Computed values

LDA gives Bi_Te⁰ (next to 3 Bi) in SnBiSbTe4 [R3m, no. 160] (relative to the pure elements, supercell of 28 atoms) (remark: doubtful: it includes the strain energy of another functional's geometry) an energy of formation of 0.55 eV.
SevenNet-0 (machine-learned potential) predicts that V_F⁰ (next to 9 F and 3 Lu) in lutetium(III) fluoride (LuF3) [P-3c1, no. 165] (F-rich limit, 24-atom supercell) has an energy of formation of 5.24 eV.
MACE-MPA-0 (machine-learned potential) gives Zr_Ti⁰ in ZrTiSe2Te2 [P2/m, no. 10] (biaxially strained by -0.8% in the (001) plane (ordered-cell indices), supercell of 24 atoms, chemical potentials of the pure elements) (remark: doubtful: it includes the strain energy of another functional's geometry) an energy of formation of -0.21 eV.
r2SCAN gives V_H⁰ in Na2H [P-3m1, no. 164] (H-rich limit, 27-atom supercell) an energy of formation of 0.60 eV.
RPBE gives a neutral Te-on-Se antisite (site 2 of 2) in Cd3SeTe2 [Pm] (24-atom cell, from the pure elements) (remark: doubtful: it includes the strain energy of another functional's geometry) an energy of formation of 0.59 eV.
MACE-MPA-0 (machine-learned potential) gives a neutral Pd-on-Pt antisite in PtPdSi [I-4m2] (24-atom cell, from the pure elements) (remark: doubtful) an energy of formation of 0.17 eV.
revPBE gives V_N⁰ (6-fold site) in Ti2SnN3Br [P4/mmm, no. 123] (relative to the pure elements, supercell of 28 atoms) (remark: doubtful: it includes the strain energy of another functional's geometry) an energy of formation of 0.10 eV.
PBE gives Rh_Pt⁰ in RhCoPtAl3 [P4mm, no. 99] (relative to the pure elements, supercell of 24 atoms) an energy of formation of -0.32 eV.
PBE gives V_S⁰ in SrCaSTe [R3m, no. 160] (relative to the pure elements, supercell of 28 atoms) an energy of formation of 4.67 eV.
PBEsol gives a neutral C vacancy (site 3 of 3) in 6H-SiC [P63mc] (48-atom cell, C-rich) an energy of formation of 3.85 eV.
SevenNet-l3i5 (machine-learned potential) gives O_i⁰ in HfTiZr2O8 [I-42m, no. 121] (relative to the pure elements, supercell of 24 atoms) an energy of formation of 1.97 eV.
LDA predicts that V_O⁰ (6-fold site) in NaLiAl2O4 [C2/m, no. 12] (relative to the pure elements, supercell of 32 atoms) (remark: doubtful: it includes the strain energy of another functional's geometry) has an energy of formation of 7.28 eV.
MACE-MPA-0 (machine-learned potential) predicts that C_i⁰ in rhombohedral elemental antimony (relative to the pure elements, supercell of 32 atoms) has an energy of formation of 3.20 eV.
PET-OMat-S (machine-learned potential) predicts that a neutral Co-on-Ni antisite in Ru2CoNiAl4 [R-3m] (32-atom cell, from the pure elements) has an energy of formation of 0.23 eV.
MACE-MPA-0 (machine-learned potential) predicts that O_i⁰ in carbon (C) [I41/amd, no. 141] (biaxially strained by -1% in the (001) plane, supercell of 32 atoms, pure-element chemical potentials) has an energy of formation of 9.43 eV.
PBE+D3(BJ) gives Mg_I⁰ in CdI2-type magnesium diiodide (I-rich limit, 27-atom supercell) an energy of formation of 8.49 eV.
MACE-MPA-0 (machine-learned potential) predicts that V_N⁰ (site 7 of 8) in ZrGe2Si3N8 [Pm, no. 6] (relative to the pure elements, supercell of 42 atoms) has an energy of formation of 2.59 eV.
LDA gives a neutral Al interstitial in Al2NP [P3m1] (36-atom cell, from the pure elements) (remark: doubtful: it includes the strain energy of another functional's geometry) an energy of formation of 0.93 eV.
SCAN gives Li_i⁰ in Al2AsSb [R3m, no. 160] (relative to the pure elements, supercell of 28 atoms) (remark: doubtful: it includes the strain energy of another functional's geometry) an energy of formation of 0.34 eV.
LAK predicts that V_W⁰ in TaWS4 [P-3m1, no. 164] (relative to the pure elements, supercell of 36 atoms) (remark: doubtful: it includes the strain energy of another functional's geometry) has an energy of formation of 5.44 eV.
PBEsol gives Pt_Cu⁰ (next to 8 Cu and 4 Pt) in PtCu4 [Immm, no. 71] (Cu-rich limit, 35-atom supercell) an energy of formation of 0.30 eV.
MACE-MPA-0 (machine-learned potential) gives V_Hf⁰ in AlB2-type hafnium diboride [P6/mmm, no. 191] (Hf-rich limit, 24-atom supercell) an energy of formation of 4.82 eV.
PBEsol gives Cd_Pb⁰ in PbCdTe2 [R-3m, no. 166] (relative to the pure elements, supercell of 28 atoms) an energy of formation of 0.16 eV.
PBE gives a neutral K-on-Rb antisite (site 1 of 2) in Rb3K3Au2O2 [P-4m2] (30-atom cell, from the pure elements) an energy of formation of -0.08 eV.